Calculated properties

PBEsol on HSE06 geometries run on monoclinic HfO2 (P21/c), Si on Hf's site next to Si on Hf's site, charge -1, spin 1/2, about C1 symmetry (remark: this charge is never the stable one) finished: net spin on all the Hf atoms = 0.05 electrons, net spin on all the O atoms = 0.38 electrons, net spin on all the Si atoms = 0.56 electrons